HSE06 predicts that an Os_Ga center in wurtzite GaN (charge +2, spin 1/2, about Cs symmetry, nucleus: Ga with 4 N at 1.91 to 2.06 Å, 3.17 Å from the atom with the most spin, mean of 2 alike) (remark: the isotropic part lacks core polarization) has an isotropic ⁶⁹Ga hyperfine coupling a of 47.9 MHz and an axial ⁶⁹Ga hyperfine coupling b (A∥ = a + 2b) of 6.55 MHz. PBEsol on HSE06 geometries gives the Ca_Ga–Va_O pair in beta-Ga2O3 (C2/m) (charge +2, spin 1/2, on the Ga site with 4 O at a mean 1.84 Å and the O site with 3 Ga at a mean 1.91 Å, about C1 symmetry, nucleus: Ga with 6 O at 1.92 to 2.08 Å, 2.06 Å from the atom with the most spin) (remark: the isotropic part lacks core polarization) an isotropic ⁶⁹Ga hyperfine coupling a of -47.6 MHz and an axial ⁶⁹Ga hyperfine coupling b (A∥ = a + 2b) of -0.40 MHz.